Calculated properties

## HfSnS3Se, sheet
r2SCAN meta-GGA results
alloy formation energy referenced to the corresponding Sn2S3Se and Hf2S3Se sheets: 56.13 meV per atom